| formula | symmetry | case | lab value | method | remark | result |
|---|---|---|---|---|---|---|
| phenacite-type germanium(IV) nitride | - | (0001) surface, 4.7 Å film | - | SevenNet-0 (machine-learned potential) | - | surface energy γ 1.9 J/m^2 |
| alpha-silicon nitride | - | neutral V_N (site 1 of 4), 28-atom cell | - | PBE+D3(BJ) | - | total magnetization of the cell 0.999 μ_B; maximum site-projected spin moment 0.203 μ_B |
| InGa3Al4 | Pm | - | - | PBEsol | doubtful: the cell and its end members may not have kept one structure | ΔH_mix relative to GaAl (Pm) and InAl (Pm) 23.32 meV atom⁻¹ |
| rhombohedral chromium trichloride | - | 2D slab, 2 layers | - | LDA | - | ionization energy 6.5 eV |
| In2GaAs3 | P3m1 | (11-20) surface, 10.7 Å film | - | r2SCAN | - | electron affinity (EA) 4.0 eV |
| WSSe | P3m1 | Cl_Se (site 1 of 4), 1 in 12 | - | LDA | doubtful: it includes the strain energy of another functional's geometry | substitution energy E_sub 0.5 eV |
| Zr3NbC4 | R-3m | N_C (next to 6 Zr), 1 in 16 | - | r2SCAN | - | substitution energy E_sub -2.2 eV |
| IrNi2Au | Pmmm | (110) surface, 4.3 Å film | - | PBEsol | - | near-Fermi-level density of states (DOS, window half-width ≈ 0.2 eV) 1.482 states/eV per atom; spin polarization near the Fermi level -22.67 %; maximum site-projected spin moment 0.809 μ_B |
| Hf2SSe2Te | P3m1 | neutral V_Te, under +1.2% of biaxial strain in the (0001) plane (on the ordered crystal's own axes), 24-atom cell, from the pure elements | - | PBE+D3(BJ) | - | formation energy 3.1 eV |
| Ni2GeSi | P21 | (1 0 0) surface, 13.6 Å film | - | LDA | - | near-Fermi-level density of states (DOS, window half-width ≈ 0.2 eV) 0.379 states/eV per atom |
| Al8C4S3O | R3m | - | - | PBEsol | - | average electron effective mass 0.32 m_e |
| hexagonal GST-225 | - | neutral V_Sb, 36-atom cell | undoped Ge2Sb2Te5 (hexagonal, P-3m1): optical gap = 0.5 eV | rVV10 | - | calculated widest band gap in the vicinity of the Fermi level 0.522 eV; calculated energy gap between occupied and unoccupied states 0.000 eV |